Simulation summary

Task: estimate the DFT-LDA result for an isolated sheet of Ga4TeSeS2 (+1% in-plane biaxial strain) (remark: doubtful).
Answer: electron affinity χ 4.39 eV